Task: estimate the rev-vdW-DF2 result for the band of the Si-O stretch of OH bonded to Hf and Si (one mode per cell) at the reacting site before the step O-HfCl3* + glycol → O-HfCl2(OCH2CH2OH)* + HCl (earlier: HfCl4 binds at O-H and loses Cl as HCl) on α-cristobalite SiO2(101) slab bearing 4.9 single silanols (≡Si-OH) per square nanometer of surface (supercell cross-section 1.6 nm²) (remark: such values missed their lab check in r2SCAN+rVV10; less sure, as it couples to atoms that were held).
Answer: harmonic vibrational wavenumber ν̃ 799 cm⁻¹